Calculated properties

TiV2Tc2 (P4/mmm) | r²SCAN | D_calc 8.22 g/cm^3 | energy above the lowest-energy combination of other phases 18 meV atom⁻¹ | cohesive energy 5.77 eV atom⁻¹ | density of states at the Fermi level 0.49 per eV per atom
Si40C39 (I-4) | r²SCAN | D_calc 3.21 g/cm^3 | energy above the lowest-energy combination of other phases 54 meV atom⁻¹ | cohesive energy 6.36 eV atom⁻¹
α-PbO2-type tin dioxide (No. 60) | r²SCAN | D_calc 7.03 g/cm^3 | energy above the lowest-energy combination of other phases 17 meV atom⁻¹ | cohesive energy 4.83 eV atom⁻¹ [expt.: SnO2 (P42/mnm): cohesive energy 330 kcal/mol (atomization energy per formula unit); SnO2 (tetragonal, P42/mnm): density 7 g/cm³]
Ca2 O12 Pd5 (No. 2) | r²SCAN | D_calc 5.37 g/cm^3 | energy above the lowest-energy combination of other phases 54 meV atom⁻¹ | cohesive energy 4.17 eV atom⁻¹
Na2 P1 S1 Se2 (No. 12) | r²SCAN+rVV10 | D_calc 3.05 g/cm^3 | energy above the lowest-energy combination of other phases 4 meV atom⁻¹ | cohesive energy 3.28 eV atom⁻¹
Cu2 Mg5 Te16 Zn10 (No. 121) | r²SCAN | D_calc 5.08 g/cm^3 | energy above the lowest-energy combination of other phases 55 meV atom⁻¹ | cohesive energy 2.66 eV atom⁻¹
Cu3 La3 Sb4 (No. 220) | r²SCAN+rVV10 | D_calc 7.63 g/cm^3 | energy above the lowest-energy combination of other phases -17 meV atom⁻¹ | cohesive energy 4.59 eV atom⁻¹
Ni2 Pt1 Ru1 (No. 123) | r²SCAN | D_calc 13.25 g/cm^3 | energy above the lowest-energy combination of other phases 130 meV atom⁻¹ | cohesive energy 5.27 eV atom⁻¹ | density of states at the Fermi level 1.03 per eV per atom